formula; symmetry; system; method; remark; result
orthorhombic Ge2Sn2Si3C; Amm2; -; DFT-r2SCAN; -; V/N 21 Å^3/atom
monoclinic Pd2Cl5F3; Cm; -; DFT-r2SCAN; -; V/N 19 Å^3/atom
La3FeGe; P4mm; -; DFT-HSE06; -; near-Fermi-level density of states (DOS, window half-width ≈ 0.2 eV) 0.378 states/eV per atom
SC16 gallium arsenide; -; +2.25% biaxial strain in the (111) plane; DFT-PBEsol; -; "strain energy 8.823 meV atom⁻¹; mean in-plane stress (negative in compression) 2.951 GPa"
tetragonal TaAgGe2; P4/nmm; -; r²SCAN+SOC; -; V/N 17 Å^3/atom
orthorhombic ZrV2CN2; Imm2; -; DFT-r2SCAN; -; "near-Fermi-level density of states (DOS, window half-width ≈ 0.2 eV) 0.570 states/eV per atom; isotropically averaged Drude plasma energy 4.663 eV; direction-averaged ρλ 9.273 10⁻¹⁶ Ω m²"
orthorhombic La6InPb3; Pmm2; -; DFT-PBEsol; doubtful; "cell length b 8.777 Å; c-axis length 7.357 Å"
rhombohedral In5As2Sb3; R3m; -; DFT-PBEsol; -; V/N 32 Å^3/atom
rhombohedral Mg4Zn2In; R-3m; on the lattice of Mg4Au2In; DFT-PBEsol; -; calculated band-gap energy 0.0 eV
cubic CaMnCr4Se8; F-43m; +1% uniaxial strain along [111]; WC; -; net magnetic moment μ 1.2 μB per atom
orthorhombic MgZn2Te3; Imm2; -; optB88-vdW; -; V/N 31 Å^3/atom
hexagonal Ti6CN5; P-6m2; -; PET-OMat-S (machine-learned potential); -; V/N 10 Å^3/atom
ScCd2; P6/mmm; on the lattice of ScZn2; BEEF-vdW; without LO-TO splitting; highest optical phonon frequency at Γ 271 cm-1
triclinic Zn2Cd3HgO6; P1; -; DFT-HSE06; -; calculated band-gap energy 0.9 eV
tetragonal Ta2MoLi; P4/mmm; on the lattice of Ta2MoZn; DFT-PBEsol; -; "phonon-limited in-plane resistivity ρab at 300 K 22.36 μΩ cm; c-axis electron-phonon resistivity at 300 K 27.95 μΩ cm; dimensionless electron–phonon coupling λel-ph 0.719; mean free path of electrons at 300 K 4.405 nm"
tetragonal Mg2SnSe4; I-42m; -; DFT-r2SCAN; -; me* 0.30 m_0
tetragonal BaMgAu2Zn; I-4m2; -; r²SCAN-L; -; near-Fermi-level density of states (DOS, window half-width ≈ 0.2 eV) 0.417 states/eV per atom
cubic Ag7P; Fm-3m; -; DFT-HSE06; -; calculated band-gap energy 0.0 eV
trigonal ZrSnTe4; P3m1; -; HSE06+D3(BJ); -; "near-Fermi-level density of states (DOS, window half-width ≈ 0.2 eV) 0.209 states/eV per atom; polycrystalline shear modulus in the Voigt-Reuss-Hill approximation 19.07 GPa; VRH-averaged elastic modulus E 48.51 GPa; elastic stiffness c11 81.56 GPa; elastic stiffness c12 26.53 GPa; elastic stiffness c13 16.32 GPa"
tetragonal Zr2TiCu; P4/mmm; +2% biaxial strain in the (100) plane; SCAN; -; "near-Fermi-level density of states (DOS, window half-width ≈ 0.2 eV) 0.772 states/eV per atom; mean magnitude of the group velocity on the Fermi surface 2.848 10⁵ m/s"
Zr2SnS2Se4; P3m1; -; HISS; -; calculated lowest direct band-gap energy E_dir 2.030 eV
tetragonal BaAgIn6; P4/mmm; -; PET-OMat-S (machine-learned potential); -; enthalpy of formation -0.2 eV atom⁻¹
rhombohedral cesium dichlorobromide (CsBrCl2); R-3m; -; DFT-PBEsol; -; enthalpy of formation -1.2 eV atom⁻¹
tetragonal W5MoSi2; P-4m2; -; OFR2; -; calculated band-gap energy 0.0 eV